rev-vdW-DF2 run on In6AlGaSe6S2 [P1] finished: directional harmonic mean hole mass ⟨1/mh*⟩⁻¹ = 0.164 m_0, ΔH_mix relative to In3GaSe3S (Cm) and In3AlSe3S (Cm) = -0.299 meV per atom
DFT-PBEsol run on Y2MnAsO8 [I-4m2] finished: directional harmonic mean hole mass ⟨1/mh*⟩⁻¹ = 3.477 m_0, shear modulus (VRH average) = 52.41 GPa, modulus of elasticity (Hill average) = 139.2 GPa, stiffness matrix element C11 = 228.7 GPa, stiffness matrix element C12 = 50.52 GPa, stiffness matrix element C13 = 92.20 GPa
r2SCAN+SOC run on PdTl2F6 [P-3m1] finished: directional harmonic mean hole mass ⟨1/mh*⟩⁻¹ = 1.583 m_0
BEEF-vdW run on BeZnTeS [Cm] (remark: doubtful) finished: directional harmonic mean hole mass ⟨1/mh*⟩⁻¹ = 0.334 m_0
HLE17 run on Ba3CaSe4 [Cmmm] finished: directional harmonic mean hole mass ⟨1/mh*⟩⁻¹ = 0.634 m_0
rev-vdW-DF2 run on SbAs3Se6 [Pmc21] finished: directional harmonic mean hole mass ⟨1/mh*⟩⁻¹ = 0.403 m_0, ΔH_mix relative to Sb2Se3 (Pnma) and As2Se3 (Pnma) = 7.703 meV per atom
DFT-r2SCAN run on B4Si4Ge4AsP3 [P-4] finished: directional harmonic mean hole mass ⟨1/mh*⟩⁻¹ = 0.238 m_0, ΔH_mix relative to BSiGeAs (P-4) and BSiGeP (P-4) = 6.555 meV per atom
BEEF-vdW run on AlGa5Si6P6 [Cm] finished: directional harmonic mean hole mass ⟨1/mh*⟩⁻¹ = 0.274 m_0, ΔH_mix relative to AlSiP (R3m) and GaSiP (R3m) = -2.668 meV per atom
mBEEF run on ZrBrCl [P21/m], 2D sheet, 1L finished: directional harmonic mean hole mass ⟨1/mh*⟩⁻¹ = 1.013 m_0
DFT (LDA) run on cubic CsCdCl3 [Pm-3m] (remark: doubtful) finished: directional harmonic mean hole mass ⟨1/mh*⟩⁻¹ = 0.580 m_0
optB88-vdW run on RbGeF2Cl [P21/m] (remark: doubtful) finished: directional harmonic mean hole mass ⟨1/mh*⟩⁻¹ = 1.317 m_0
PBEsol+D3(BJ) run on Sn3GeSSe7 [Cm] finished: directional harmonic mean hole mass ⟨1/mh*⟩⁻¹ = 0.388 m_0
DFT-PBEsol run on Cs2Tl3Br5 [C2/m] (remark: doubtful) finished: directional harmonic mean hole mass ⟨1/mh*⟩⁻¹ = 1.228 m_0
DFT-r2SCAN run on LiNbO3-type MgTiO3 [R3c] finished: directional harmonic mean hole mass ⟨1/mh*⟩⁻¹ = 1.980 m_0
DFT-PBEsol run on CsHBr2 [I4/mcm] (remark: doubtful) finished: directional harmonic mean hole mass ⟨1/mh*⟩⁻¹ = 1.100 m_0
DFT-r2SCAN run on Cd2ZnHg3S5Te [P1] finished: directional harmonic mean hole mass ⟨1/mh*⟩⁻¹ = 0.200 m_0, ΔH_mix relative to Cd2Zn4S5Te (P3) and Cd2Hg4S5Te (P3) = -1.240 meV per atom